DFT results

At the r2SCAN+rVV10//rev-vdW-DF2 level, the reaction NH3* → NH2* + H* on Mo(110) precovered with 3.6 Br per nm² (1.12 nm² cell) (remark: the same calculation in rev-vdW-DF2 missed its lab check on clean surfaces' barriers) shows an activation barrier relative to the adsorbed reactant of 0.75 eV, a transition-state energy relative to the separately adsorbed products of 1.61 eV and a transition-state destabilisation relative to the clean surface, both energies referenced to the gas (positive = less stable) of 0.00 eV.
At the rev-vdW-DF2 level, the reaction CoCp(CO)2* → Co(cyclo[CCHCHCHCH])(CO)2* + H* on Si-terminated CoSi2(111) precovered with 1.3 Co(Cp) per nm² (1.49 nm² cell) (remark: this method missed its lab check on clean surfaces' barriers; an adsorbed state may be short-lived) shows an activation barrier relative to the adsorbed reactant of 0.74 eV.
At the r2SCAN+rVV10//rev-vdW-DF2 level, cyclo[CCH2CH2CH(O)CHCH2CH2CH]_ads → cyclo[CCH(O)CH2CH2CCHCH2CH2]_ads + H_ads at the rhodium (211) surface (remark: the same calculation in rev-vdW-DF2 missed its lab check; the slab's lower magnetic state isn't used) shows an activation barrier relative to the adsorbed reactant of 0.20 eV.
According to rev-vdW-DF2, the elementary step *CH2NH → *CH2N + *H on the Ni/Si-terminated (010) facet of NiSi in the cell setting with b < a < c (remark: this method missed its lab check) has an activation barrier relative to the adsorbed reactant of 1.70 eV and a transition-state energy referenced to the vapor-phase reactant of -0.78 eV.
At the RPBE//rev-vdW-DF2 level, Ni(NO)(a) → Ni(a) + NO(a) on the (111) face of nickel (remark: a ligand is bound by another atom than usual) shows an activation barrier relative to the adsorbed reactant of 0.09 eV.
According to RPBE//rev-vdW-DF2, the reaction SiBrI* → SiBr* + I* on Si-terminated tetragonal WSi2(112) (remark: the saddle is mainly another motion than the bond's breaking) has an activation barrier relative to the adsorbed reactant of 0.07 eV.
According to r2SCAN+rVV10//rev-vdW-DF2, the reaction Hf(N(CH3)2)3N* → Hf(N(CH3)2)2N* + N(CH3)2* on Hf/N-terminated HfN(100) (remark: the same calculation in rev-vdW-DF2 missed its lab check; the program warned about an electronic state) has an activation barrier relative to the adsorbed reactant of 1.19 eV.
According to RPBE//rev-vdW-DF2, CHNH* → CNH* + H* on W(110) has an activation barrier relative to the adsorbed reactant of 1.17 eV.
At the rev-vdW-DF2 level, splitting of chemisorbed CH3C(CH2)(CH3)N into adsorbed CH3C(CH2)CH3 and a nitrogen adatom on Si-terminated Mo3Si(110) (remark: this method missed its lab check) shows an activation barrier relative to the adsorbed reactant of 1.09 eV.
According to r2SCAN+rVV10//rev-vdW-DF2, the reaction cyclo[CH(SiCl)CHCHCHCH]* → (Cp)* + SiCl* on Si-terminated ZrSi2(021) (axes c < a < b) (remark: the same calculation in rev-vdW-DF2 missed its lab check) has an activation barrier relative to the adsorbed reactant of 0.38 eV.
At the r2SCAN+rVV10//rev-vdW-DF2 level, the elementary step SiF2N(CH3)2* + * → N(CH3)2* + SiF2* on tetragonal MoSi2(112) with Si termination (remark: the same calculation in rev-vdW-DF2 missed its lab check) shows an activation barrier relative to the adsorbed reactant of 0.82 eV.
At the r2SCAN+rVV10//rev-vdW-DF2 level, AlH3Br* dissociation to AlH2Br* + H* on the (110) face of the γ phase of TiAl, Al-terminated (remark: the same calculation in rev-vdW-DF2 missed its lab check; a bond is so stretched that an adsorbate may be little more than its pieces; the slab's lower magnetic state isn't used) shows an activation barrier relative to the adsorbed reactant of 0.13 eV.
According to RPBE//rev-vdW-DF2, the reaction NbH2Cp2* → NbH2(Cp)* + (Cp)* on Si-terminated NbSi2(10-12) (remark: a much lower path may exist; the saddle is mainly another motion than the bond's breaking) has an activation barrier relative to the adsorbed reactant of 2.18 eV.
According to optB88-vdW//rev-vdW-DF2, the reaction Co(iPr-amd)* → Co* + iPr-amd* on Co/Si-terminated CoSi(100) (iPr-amd: N,N'-diisopropylacetamidinate) (remark: the same calculation in rev-vdW-DF2 missed its lab check; DFT didn't follow the whole path) has an activation barrier relative to the adsorbed reactant of 1.33 eV.
At the optB88-vdW//rev-vdW-DF2 level, the reaction Co(CH3CH(CH3)NCHCHNC(CH3)CH3)(iPr-dad)* → Co(iPr-dad)* + CH3CH(CH3)NCHCHNC(CH3)CH3* on Al/Co-terminated CoAl(110) (iPr-dad: 1,4-diisopropyl-1,4-diazabutadiene) (remark: the same calculation in rev-vdW-DF2 missed its lab check; the program warned about an electronic state; the barrier may be far too high, as the path may not begin at the reactant's lowest pose) shows an activation barrier relative to the adsorbed reactant of 1.37 eV.
According to r2SCAN+rVV10//rev-vdW-DF2, the reaction cyclo[C(C(C)(CH2))CHCHC(CH2)CHCH]* → cyclo[C(C(C)(CH))CHCHC(CH2)CHCH]* + H* on Ru(0001) (remark: the same calculation in rev-vdW-DF2 missed its lab check) has an activation barrier relative to the adsorbed reactant of 0.68 eV.
At the optB88-vdW//rev-vdW-DF2 level, the reaction HI* → H* + I* on Al-terminated θ-CuAl2(001) precovered with 13.7 O per nm² (1.46 nm² cell) (remark: the same calculation in rev-vdW-DF2 missed its lab check on clean surfaces' barriers; the surface itself rearranges; the layer rearranges into a lower form than its reference; an adsorbed state may be short-lived; the layer has a lower arrangement that the search missed; the barrier may be far too high, as the path may not begin at the reactant's lowest pose; the saddle has no imaginary mode on a rigid slab; counts from the reactant's rearranged layer; the top may be too high, as its layer is in a higher form than the reactant's; may include a further rebuilding of the surface; the saddle is mainly another motion than the bond's breaking; the reactant is unbound in this method, so this means little) shows an activation barrier relative to the adsorbed reactant of 1.07 eV.
According to rev-vdW-DF2, Mo(NH)F5* dissociation to MoNF5* and H* on the Mo/N termination of β-Mo2N(001) (remark: this method missed its lab check) has an activation barrier relative to the adsorbed reactant of 0.73 eV.
According to r2SCAN+rVV10//rev-vdW-DF2, the reaction H2* → 2 H* on Al-terminated RuAl(100) precovered with 1.9 tmm per nm² (1.07 nm² cell, tmm: trimethylenemethane) (remark: the same calculation in rev-vdW-DF2 missed its lab check on clean surfaces' barriers) has an activation barrier relative to the adsorbed reactant of 0.75 eV, a transition-state energy relative to the separately adsorbed products of 0.91 eV, a transition-state energy referenced to the vapor-phase reactant of 0.69 eV and a transition-state destabilisation relative to the clean surface, both energies referenced to the gas (positive = less stable) of -0.11 eV.
At the r2SCAN+rVV10//rev-vdW-DF2 level, CHOH(ads) → CH(ads) + OH(ads) on ε-TaN(10-11) (N termination) (remark: the same calculation in rev-vdW-DF2 missed its lab check) shows an activation barrier relative to the adsorbed reactant of 0.02 eV.
According to optB88-vdW//rev-vdW-DF2, Ni(CH3N(CH3)CH2C(CH3)O)* → Ni* + CH3N(CH3)CH2C(CH3)O* over the Al/Ni-terminated NiAl (110) surface (remark: the same calculation in rev-vdW-DF2 missed its lab check) has an activation barrier relative to the adsorbed reactant of 1.00 eV.
At the r2SCAN+rVV10//rev-vdW-DF2 level, SiBrN(CH3)2(a) → SiN(CH3)2(a) + Br(a) on the Si-terminated (111) face of TiSi2, Strukturbericht C54 (remark: the same calculation in rev-vdW-DF2 missed its lab check) shows an activation barrier relative to the adsorbed reactant of 0.56 eV.
At the rev-vdW-DF2 level, the elementary step Rh(C2H5)F3* → RhF3* + C2H5* on RhAl(110) with mixed Al/Rh termination (remark: this method missed its lab check) shows an activation barrier relative to the adsorbed reactant of 1.24 eV.
At the RPBE//rev-vdW-DF2 level, breakdown of Ir(CH2CHCH2)2(CH2CHCH) already adsorbed on iridium (111) into Ir(CH2CHCH2)2* and CH2CHCH* shows an activation barrier relative to the adsorbed reactant of 0.19 eV.
At the r2SCAN+rVV10//rev-vdW-DF2 level, AlH(CH3)2Cl* → AlH(CH3)Cl* + CH3* on Al-terminated Al3Ta(110) (remark: the same calculation in rev-vdW-DF2 missed its lab check) shows an activation barrier relative to the adsorbed reactant of 0.49 eV.
At the RPBE//rev-vdW-DF2 level, the ring-opening step cyclo[CCCCHCHCH]* → CCHCHCHCC* on the Al-terminated Al3Ti(110) surface (remark: the saddle has no imaginary mode on a rigid slab) shows an activation barrier relative to the adsorbed reactant of 1.34 eV.
At the r2SCAN+rVV10//rev-vdW-DF2 level, the dissociation of cyclo[CH(O)CH2CH2CHCHCH2CH2CH]* into COD* and O* on the Cu(111) surface (cod: 1,5-cyclooctadiene) (remark: the same calculation in rev-vdW-DF2 missed its lab check) shows an activation barrier relative to the adsorbed reactant of 0.74 eV.